| formula | symmetry | system | theory | remark | result |
|---|---|---|---|---|---|
| 2H-WS2 | P63/mmc | Nb on W's site next to a vacancy of W, 2H polytype, at the measured lattice, charge -1 | r2SCAN | such values missed their lab check, which had only other elements | initial-state S 2p core-level shift (CLS) in binding energy vs. pristine bulk, mean over 2 atoms 1.9 Å from the defect centre -1.43 eV; initial-state ΔBE(W 4f) vs. defect-free crystal (single atom at r = 2.7 Å from defect center) -0.25 eV; initial-state ΔEB(S 2p) w.r.t. perfect crystal (avg. of 2 atoms at r = 2.9 Å from defect center, lower-valued of 2 site types at this r) -1.14 eV; average initial-state S 2p core-level shift (CLS, binding-energy scale) from pristine bulk for 2 atoms in the shell 2.9 Å from the defect center, higher in value of the shell's 2 environments -0.58 eV; initial-state ΔBE(S 2p) vs. defect-free crystal (single atom at r = 3.6 Å from defect center) -1.10 eV; initial-state S 2p core-level binding-energy shift relative to the perfect crystal (single atom 3.7 Å from the defect center, lower value of the 2 inequivalent sites at that distance) -1.13 eV |
| zinc-blende ZnS | No. 216 | point defect Vac_Zn, charge -2 | r2SCAN | such values missed their lab check, which had only other elements | initial-state S 2p core-level shift (CLS) in binding energy vs. pristine bulk, mean over 4 atoms 2.2 Å from the defect centre -1.65 eV; initial-state Zn 2p core-level shift (CLS) in binding energy vs. pristine bulk, mean over 12 atoms 3.7 Å from the defect centre -0.92 eV |